Calculated properties

Crystal; Symmetry; Theory; Remark; Result
Zr₅Mn₄Ir; P4/mmm; r2SCAN meta-GGA; -; "elastic stiffness C11 169 GPa; elastic stiffness C12 51.0 GPa; elastic stiffness C13 79.0 GPa; elastic stiffness C33 120 GPa; elastic stiffness C44 67.3 GPa; elastic stiffness C66 45.0 GPa"
PdPt₃Zn₄; I4/mmm; r2SCAN meta-GGA; -; "elastic stiffness C11 269 GPa; elastic stiffness C12 147 GPa; elastic stiffness C13 159 GPa; elastic stiffness C33 226 GPa; elastic stiffness C44 86.9 GPa; elastic stiffness C66 99.7 GPa"
C₄H₁₀DyN₃O₁₂; P1̄; r2SCAN+rVV10; -; "elastic stiffness C45 2.7 GPa; elastic stiffness C46 -3.1 GPa; elastic stiffness C56 -0.5 GPa"
ZnIn₄Ga₃; C2/m; r2SCAN meta-GGA; elastically unstable; elastic stiffness C46 -4.2 GPa